DFT results

MoO<sub>2</sub>(CH<sub>3</sub>)Br(ads) → MoO<sub>2</sub>Br(ads) + CH<sub>3</sub>(ads) on Mo(321) was studied in harmonic transition-state theory on rev-vdW-DF2 (remark: this method missed its lab check on barriers; further bonds break past the saddle), where its log10 k<sub>fwd</sub> (s⁻¹) at 200 °C equals 8.8, its log10 k<sub>fwd</sub> (s⁻¹) at 300 °C equals 9.5, its log10 k<sub>fwd</sub> (s⁻¹) at 400 °C equals 10.1 and its log10 of the reverse rate coefficient in s⁻¹ per surface site at 300 °C, for unit coverages of the reacting species equals 2.8.